Calculated properties

* tetragonal Mg2ZnGa9 in P4/mmm, Cd_Mg, 1 in 4: PBEsol density of states within about 0.4 eV of the Fermi energy 0.361 states/eV per atom
* orthorhombic B4AlSb3As2 in Imm2: SCAN density of states within about 0.4 eV of the Fermi energy 0.076 states/eV per atom
* tetragonal MgLa2CoC in P4/mmm: r²SCAN-L density of states within about 0.4 eV of the Fermi energy 0.695 states/eV per atom
* ScHfPt4In2 in P-6m2, neutral In-on-Pt antisite (next to 1 Hf, 3 In, 4 Pt and 3 Sc), 32-atom cell, from the pure elements: HSE06 (remark: doubtful: it includes the strain energy of another functional's geometry) formation energy E_f 1.05 eV
* AgInSe2 in P3m1, (11-20) surface, 6.4 Å film: PBEsol surface energy σ 0.23 J m⁻²
* CaPb in P4/mmm, (110) surface, 20.1 Å film: HSE06 density of states within about 0.2 eV of the Fermi energy 0.411 states/eV per atom
* monoclinic InTeI in C2/m, neutral In_Te, 36-atom cell: r²SCAN+D3(BJ) calculated largest energy gap near the Fermi level 0.535 eV, calculated ε(lowest unoccupied) − ε(highest occupied) 0.000 eV
* LaCrS3 in Pnma, (010) surface, 7.5 Å film: r²SCAN+rVV10 net magnetization 0.60 Bohr magnetons per atom
* tetragonal Ca2YZn3 in P4/mmm: r2SCAN cell length a 3.609 angstrom, lattice parameter c 10.93 angstrom, crystal density 4.259 g/cm³, average nearest-neighbour interatomic distance 3.108 angstrom, shortest interatomic distance 3.065 angstrom
* hexagonal FrMnCl3 in P63/mmc, Bi_Mn, 1 in 6: HSE06 (remark: doubtful: it includes the strain energy of another functional's geometry) energy of substitution 4.06 eV
* Pd2SnSe3 in P-3, neutral Pd vacancy (next to 4 Se and 2 Sn), 36-atom cell: HSE06 density of states within about 0.4 eV of the Fermi energy 0.288 states/eV per atom
* rhombohedral NbMo7 in R-3m: r²SCAN+D3(BJ)-ATM density of states within about 0.4 eV of the Fermi energy 0.508 states/eV per atom
* tetragonal ordered PbSe0.5Te0.5(100) surface in P4/nmm, 8.9 Å film: r2SCAN CBM depth below vacuum 3.64 eV
* tetragonal AgZn2BO4 in I-42m: LDA conduction-band effective mass 0.28 mₑ
* SbSBr in C2/m, neutral Sb-on-S antisite, 36-atom cell, from the pure elements: LDA (remark: doubtful: it includes the strain energy of another functional's geometry) formation energy E_f 1.59 eV
* LaHI2, 2D form: r2SCAN valence band maximum below the vacuum level 6.77 eV
* monoclinic Ta10W in C2/m: r2SCAN cell length a 13.58 angstrom, unit-cell parameter b 4.656 angstrom, lattice parameter c 7.162 angstrom, crystal density 16.89 g/cm³, average nearest-neighbour interatomic distance 2.814 angstrom, β (conventional cell) 120.0 degrees
* Ti4Nb2Mo, (001) thin film, about 12 Å thick ({11-20} on the underlying hexagonal axes): HSE06 calculated E_gap 0.00 eV
* trigonal LiRhSe2(10-10) surface in P-3m1, 6.5 Å film: AM05 (remark: doubtful: it includes the strain energy of another functional's geometry) surface energy σ 0.81 J m⁻²
* Na2LaYTe2S2 in P2/m: optB88-vdW (remark: doubtful) orientationally averaged effective hole mass (harmonic average) 0.516 mₑ
* monoclinic Y2SSe2 in C2/m: PET-MAD-S 1.6 (machine-learned potential) V/N 27.7 Å^3/atom
* wurtzite gallium nitride, Rh_Ga, 1 in 18: LDA (remark: doubtful: it includes the strain energy of another functional's geometry) energy of substitution 5.13 eV
* monoclinic arsenic triselenide in C2/m, neutral V_Se (site 2 of 3), 30-atom cell: PBEsol+D3(BJ) (remark: doubtful: the cell's symmetry or starting geometry may have kept it from a lower structure) calculated largest energy gap near the Fermi level 0.350 eV, calculated ε(lowest unoccupied) − ε(highest occupied) 0.350 eV; vs experiment: undoped As2Se3 (amorphous): optical gap = 1.76 eV (Tauc plot)
* trigonal niobium monosulfide in P-3m1, Pd_Nb, 1 in 18: PBEsol density of states within about 0.4 eV of the Fermi energy 0.558 states/eV per atom
* monoclinic CuAu2Te4(001) surface in C2/m, 12.1 Å film: PBEsol surface energy σ 0.24 J m⁻²
* tetragonal YTaCo4B4 in P4/mmm, neutral V_B (5-fold site), 40-atom cell: HSE06 density of states within about 0.4 eV of the Fermi energy 0.360 states/eV per atom
* Rh3Ga4 in R-3m, Au substituting for Rh (14-fold site), 1 in 12: r²SCAN+SOC energy of substitution 1.26 eV
* tetragonal TiNb3C2N2(100) surface in I4/mmm, 8.8 Å film: optB88-vdW work function φ 3.41 eV
* trigonal Ti2NbRu6Al3(10-10) surface in P-3m1, 7.4 Å film: r²SCAN+SOC surface energy σ 2.88 J m⁻²
* Co5Te6 in R-3, (10-11) surface, 5.4 Å film: SG4 (remark: doubtful: it includes the strain energy of another functional's geometry) surface energy σ 0.64 J m⁻²
* orthorhombic Ce4CuPt3In2 in Amm2: HSE06 (remark: doubtful: it includes the strain energy of another functional's geometry) formation enthalpy -0.94 eV atom⁻¹
* monoclinic BaSI(010) surface in C2/m, 12.7 Å film: HSE06 surface energy σ 0.24 J m⁻²